Simulation summary

| crystal | case | theory | remark | ΔE_ads for the molecularly adsorbed state (negative = stable) [eV] |
|---|---|---|---|---|
| amorphous Si3N4, surface groups: 4.3 NH2/nm² + 4.3 NH/nm² | HfCl4 adsorbed on a full inhibitor layer of hexafluoroacetylacetone (enol) (bound by Hhfac + NH2* → C5HO2F6* + NH3; 1.7 per nm²), 1.16 nm² cell | rev-vdW-DF2//r²SCAN+rVV10 | not checked against measurements; one patch of a glass that a learned potential made; the slab has a lower form | -0.54 |
| bare molybdenum(110) | bis(tert-butylimido)bis(dimethylamido)molybdenum adsorbed on a full inhibitor layer of acetic acid (bound by AcOH → C2H3O* + O* + ½ H2; 3.9 per nm²), 1.54 nm² cell | rev-vdW-DF2//r²SCAN+rVV10 | not checked against measurements | -0.83 |